DFT results

| crystal | space group | system | functional | remark | result |
|---|---|---|---|---|---|
| the gas-phase reaction CH3NC(CH3)NCH2 → CH3C(N)NCH2 + CH3 | - | - | ωB97M(2)//PBE0-D3(BJ) | not checked against measurements | heat of reaction, ΔH, at 298 K 321.7 kJ/mol |
| the gas-phase ion-pair formation e⁻ + MoOCl(OiPr) → MoOCl⁻ + OiPr⁺ (rearranged) + e⁻ | - | - | r2SCAN-D4//ωB97X-D3(BJ) | not checked against measurements; a ground state's spin is unsure | 0 K thermochemical limit for the reaction 8.55 eV |
| Si4O5N2/Si(001) | - | Si atom (bonded to 1 H at 1.62 Å, 2 O at 1.70 Å and 2 Si at 2.36 to 2.42 Å; bonded to the added H; 0.6 Å into the Si from the interface) at interstitial H (charge -1; 1.4 Å into the Si from the interface) in a stack | r2SCAN ΔSCF on HSE06 geometries | atoms' shifts narrowly missed their lab check; one small model of the interface; the frozen core made Si's shifts 12% too large in test molecules | Si 2p binding energy shift with respect to the same atom without the defect -1.14 eV |
| the gas-phase dissociative electron attachment e⁻ + Si2HCl5 → Si(SiCl3)Cl2 + H⁻ | - | parent molecule: pentachlorodisilane | CCSD(T)//ωB97X-D3(BJ) | not checked against measurements | 0 K thermochemical limit for the reaction 3.05 eV |
| slab model of the orthorhombic Pca21 ZrO2 (010) surface (free-standing, 6 cation layers) | - | [001] polar axis, nitrogen replacing surface oxygen, 1 × (2 N for 3 O) per face per 27 Å² | HSE06 on r2SCAN+rVV10 geometries | this method missed its lab check; the k-mesh can miss a band edge | bulk-referenced ionization potential (average of the two surfaces) 6.63 eV |
| RhBr3 | C2/m | - | RPBE//rev-vdW-DF2 | not checked against measurements; has imaginary modes | free energy of formation at 200 °C from solid rhodium and Br2 gas at 1 bar, with harmonic phonons -0.077 eV atom⁻¹; free energy of formation at 300 °C from solid rhodium and Br2 gas at 1 bar, with harmonic phonons -0.015 eV atom⁻¹; free energy of formation at 400 °C from solid rhodium and Br2 gas at 1 bar, with harmonic phonons 0.047 eV atom⁻¹ |
| α-aluminum oxide | - | interstitial C atom (C_i), charge +1, spin 1/2, about C1 symmetry, nucleus: O with 1 C at 1.37 Å and 3 Al at 1.85 to 2.02 Å, 1.37 Å from the atom with the most spin | HSE06 | this charge is never the stable one | PAW-sphere p spin population of the atom 0.042 electrons |
| gas-phase ion-pair formation e⁻ + SnH3(OMe) → SnH3⁻ + OCH3⁺ (rearranged) + e⁻ | - | - | B2GP-PLYP-D3(BJ)//ωB97X-D3(BJ) | not checked against measurements | 0 K thermochemical limit for the reaction 8.66 eV |
| Si0.5Ge0.5(100)-(2×1), with one H on each dimer atom, then modified (H replaced by F: 1.6 per nm²) | - | recoil ejection of F from the surface, single recoil event of 6.783 eV, outermost F knocked outward at 0° to the surface normal, 1 F-Si bond to the substrate, 1.22 nm² supercell at 0 K | r2SCAN molecular dynamics | - | maximum restoring force on the F atom 3.88 eV/Å; F rise at F_max 0.45 angstrom; polar emission angle as the F comes clear of the surface 15 deg; parallel kinetic energy E_∥ of F on clearing the surface 0.06 eV; substrate kinetic energy as the fluorine atom escapes from the surface 0.36 eV; maximum substrate atom displacement at the moment of F escape 0.45 angstrom |
| Al-doped polar orthorhombic (Pca2_1) Hf0.5Zr0.5O2 with Al on 6.25% of cation sites, compensating vacancies on 1.56% and uncompensated vacancies on 1.56% of the O sites | - | fully relaxed at zero stress, one Hf15Zr15Al2O62 special quasirandom structure, uniform switching path that exchanges the polar and spacer layers | r2SCAN+rVV10 | - | cell volume per cation at the saddle point 33.10 Å³; computed bandgap (at the transition state) 1.7 eV |
| La,Ce-codoped m-HfO2 (P21/c), 6.25% La and 3.12% Ce per cation site, compensating V_O on 1.56% of O sites | - | relaxed lattice parameters and positions (zero stress), one Hf29La2CeO63 SQS, no configurational averaging | LDA | not checked against measurements | ε_∞ (mean) 5.09 |
| intermediate of the gas-phase silylation Ir(MeCp)(cod) + SiH4 → Ir(SiH3)(cod) + MeCpH | - | singlet, whose only reacting bonds are the old Ir-C and the new Ir-Si; MeCpH: 1-methylcyclopentadiene, cod: 1,5-cyclooctadiene | PBE0-D3(BJ)//ωB97X-D3(BJ) | not checked against measurements | ΔH_298 with respect to the isolated reactants 32.5 kJ/mol |
| NH adsorbed on bare Co(0001) | - | coverage 1.19 per nm², intact | r2SCAN+rVV10 | - | net QTAIM charge of the adsorbate -0.82 e; work function change upon adsorption -0.36 eV; absolute Hirshfeld spin moment of the adsorbate 0.20 μB |
| gas-phase negative ion formation via e⁻ + MoOS2 → MoS2⁻ + O | - | - | ωB97M-V//ωB97X-D3(BJ) | not checked against measurements; unsure, as CCSD(T) disagrees | 0 K thermochemical limit for the reaction 2.97 eV |
| amorphous gallium zinc oxide with an atomic Ga:Zn ratio of 1:1 | - | O atom (bonded to 2 Ga and 1 Zn; 3.28 Å from the defect) at an O vacancy holding one H (charge -1; as H on metal; the missing O was bonded to 3 Ga; nearest metals Ga at 1.8 Å, Ga at 1.9 Å, Ga at 2.3 Å, Zn at 3.1 Å and Zn at 3.2 Å) | r²SCAN | such values missed their lab check; a learned potential made the glass; metals trap two of the electrons, and in HSE06 such forms are almost never as stable as charge +1 | nuclear quadrupole coupling constant C_Q of ¹⁷O 4.72 MHz; electric field gradient asymmetry parameter 0.73 |
| first transition state in the aqueous oxidation of the Ge-Si bond of GeH-Si at a corner of a ten-atom cage cut from silicon and capped with H, as on a (111) face, with Si elsewhere (a cluster model of SiGe) by HO2⁻ | - | 3 further explicit waters, etchant at 1 mol/L, multistep oxidation; at this point: Si-O forms | ωB97M-V/SMD//B3LYP-D4 | - | Wiberg bond order between the central Ge and the leaving Si 0.93; partial charge on the central Ge from IAO population analysis -0.13 e; IAO atomic charge on the departing Si atom 0.33 e |
| Ge at the bcc Mo Σ17 (530)[001] symmetric tilt grain boundary | - | one impurity atom per 0.87 nm² | r²SCAN | only its sign was checked against measurements | solute-induced change in the work of separation per solute atom in the Rice-Wang model, lowest-energy site on either fracture surface (negative = embrittling) -1.69 eV; change in the Griffith work of interfacial separation due to the solute (most stable site on either fracture surface) -0.31 J m⁻² |
| the aqueous cleavage of the Si-O bond of Si(CH3)(OH)2-OSi(OH)3 (a cluster model of a low-k organosilicate) by OH⁻ | - | 3 further explicit waters, etchant at 1 mol/L, associative path | ωB97M-V/C-PCM//B3LYP-D4 | this method missed its lab check | G_rel of the reactant complex (RC) at 25 °C, with the infinitely separated reactants set to zero -25.9 kJ/mol; relative Gibbs energy of TS1 (Si-O bond forming and H transfer, 25 °C, separated reactants taken as zero) 35.5 kJ/mol; free energy ΔG of the reaction intermediate referenced to infinitely separated reactants (adduct, 25 °C) 13.6 kJ/mol; relative free energy of TS2 at 25 °C (Si-O cleavage, separated reactants taken as zero) 33.5 kJ/mol; relative Gibbs energy of the post-reaction complex (25 °C, separated reactants as zero) -12.0 kJ/mol |
| the reaction SiHF3* → SiF3* + H* on Si-terminated IrSi(011) (axes b < a < c) | - | - | harmonic transition-state theory on rev-vdW-DF2 | this method missed its lab check on barriers | log10 of the forward rate constant in s⁻¹ at 200 °C 10.9; log10 of the forward rate constant in s⁻¹ at 300 °C 11.0; log10 of the forward rate constant in s⁻¹ at 400 °C 11.1; base-10 logarithm of the per-site reverse rate constant in s⁻¹ at 300 °C and unit coverages 0.7; reactive sticking coefficient at 300 °C (log10) -2.2 |
| ZnMe2 adsorbed on bare Rh(111) | - | coverage 1.01 per nm², reacted: split into ZnCH3 (on Rh) and CH3 (on Rh), 1 Zn-C bond opened | r2SCAN+rVV10 | - | E_c^nl contribution to E_ads -0.46 eV |
| SiGe (F-43m) with Bi on 3.7% of the Si sites (8.7×10²⁰ cm⁻³) | - | ordered alloy, periodic array of neutral dopants, at the undoped r2SCAN lattice, no spin-orbit coupling | TASK on r2SCAN geometries | not checked against measurements; the Fermi level is uncertain | Fermi level relative to the conduction band minimum 0.279 eV |
| an isolated pair of neutral Li and O atoms | - | lowest electronic state found, relative to the separate atoms | scalar-relativistic MP2 | not checked against measurements | interaction energy ΔE_int at 0.6 Å 40.28 eV; interaction energy ΔE_int at 0.7 Å 26.93 eV; interaction energy ΔE_int at 0.8 Å 16.88 eV; interaction energy ΔE_int at 0.9 Å 9.167 eV; interaction energy ΔE_int at 1 Å 4.022 eV; interaction energy ΔE_int at 1.1 Å 0.761 eV |
| Ca2Pd3Ge | R-3m | (10-11)-oriented single crystal, current in the (10-11) plane at 90° to [01-1-1], completely diffuse boundary scattering at the surfaces | r2SCAN + a Boltzmann size-effect model | not checked against measurements; its bulk resistivity comes from a calculation that missed its lab check | thin-film resistivity at 295 K and 5 nm thickness 33.9 μΩ-cm; thin-film resistivity at 295 K and 10 nm thickness 25.1 μΩ-cm; thin-film resistivity at 295 K and 20 nm thickness 20.3 μΩ-cm |
| bilayer of GaSe-type In2SSe (S-In-In-Se from the bottom) on InSe with its upper layer shifted 7/12 of the cell's long diagonal from AbbA AbbA stacking | - | sites lettered from the bottom, anions in capitals, strained to a common lattice, AbbA BccB is at 1/3 | r2SCAN+rVV10 | not checked against measurements | stacking energy relative to AbbA BccB 11.67 meV per unit cell; vdW gap d_vdW (atomic plane to atomic plane) 3.137 angstrom; ΔV (top vacuum − bottom vacuum) 122.8 mV |